Compound	Space group	Method	Remark	E_form [eV atom⁻¹]	measured
trigonal LaScNi₂Sn₂	#164	LDA	-	-0.72	-
orthorhombic Ni₃S	#63	PBEsol	-	-0.22	-
hexagonal AgCu₂Pt	#187	PET-OMAD-S (machine-learned potential)	-	-0.01	-
tetragonal Cr₄Mg	#87	HSE06	-	1.22	-
rhombohedral CsScC₂S₆	#148	WC	doubtful: it includes the strain energy of another functional's geometry	-0.52	-
fluorite-type CoSi2	Fm-3m	LDA	-	-0.51	formation enthalpy = -24.6 kcal/mol (298 K)
orthorhombic Mg₃CaO₄	#47	SevenNet-0 (machine-learned potential)	-	-2.71	-
hexagonal RbYO₂	#194	LDA	doubtful: it includes the strain energy of another functional's geometry	-3.05	-
TaNbMoP3	R3	TM	-	-0.93	-
orthorhombic Mg₂SiO₄	#74	MACE-MPA-0 (machine-learned potential)	-	-2.81	Mg2SiO4 (forsterite, Pnma): formation enthalpy = -2178 kJ/mol (298 K)
Ca2AlC4	I4/mmm	HSE06	doubtful: it includes the strain energy of another functional's geometry	1.61	-
Ge3N4	P31c	GAM	doubtful: it includes the strain energy of another functional's geometry	0.08	Ge3N4 (phase not stated): formation enthalpy = -65.3 kJ/mol (298 K)